Calculated properties

interstitial H near Si$_3$N$_4$-covered polar faces of GaN (5.4 Å into the GaN from interface 2, the N face, (000-1), of GaN against Si3N4, bonded to 1 Ga + 1 N at charge +1, bonded to 3 Ga at charge -1) was studied in HISS (remark: one site in one model; shallow levels aren't counted), where its stable charge with the Fermi level at the VBM of GaN equals 1 e and its stable charge with the Fermi level at the CBM of GaN equals -1 e.

an N dangling bond (backed by three Ga) near the interface of SiO2 on GaN(1-100) (0.9 Å into the GaN from interface 2) was studied in HISS (remark: one site in one model; shallow levels aren't counted), where its stable charge with the Fermi level at the VBM of GaN equals 0.00 e and its stable charge with the Fermi level at the CBM of GaN equals -1 e.

a near-interface V_N in a pseudomorphic Al$_{0.25}$Ga$_{0.75}$N/GaN(0001) heterostructure (3.6 Å into GaN from interface 2, N-polarity (000$\bar{1}$) face of GaN touching Al$_{0.25}$Ga$_{0.75}$N, 4 bonds to Ga) was studied in TASK (remark: one site in one model; shallow levels aren't counted), where its stable charge with the Fermi level at the VBM of GaN equals 1 e and its stable charge with the Fermi level at the CBM of GaN equals -1 e.

Within HISS, an N vacancy with added O near the interface of Al2O3 on GaN(0001) (d = 1.5 Å into GaN, interface 1: Ga-polar GaN(0001)/Al$_2$O$_3$) (remark: one site in one model; shallow levels aren't counted) is found to have a stable charge with the Fermi level at the VBM of GaN of 1 e and a stable charge with the Fermi level at the CBM of GaN of -1 e.

Within HSE06, a Ga dangling bond (backed by three N) with Ge in place of the Ga near the interface of Al2SiO5 on GaN(0001) (d = 0.8 Å into GaN, interface 1: Ga-polar GaN(0001)/Al$_2$SiO$_5$) (remark: one site in one model; shallow levels aren't counted) is found to have a stable charge with the Fermi level at the VBM of GaN of 2 e and a stable charge with the Fermi level at the CBM of GaN of 0.00 e.